Computed values

[r2SCAN] monoclinic La3AlSn3 in C2/m: plasma frequency ω_p = 1.72 eV, rms Fermi velocity ⟨v_F²⟩^(1/2) = 2.14 ×10⁵ m/s, ρ·λ = 39.1 ×10⁻¹⁶ Ω m², minimum plasma frequency = 1.40 eV, Drude plasma energy (maximum over directions) = 1.96 eV, ρλ along the most favorable axis = 30.5 ×10⁻¹⁶ Ω m²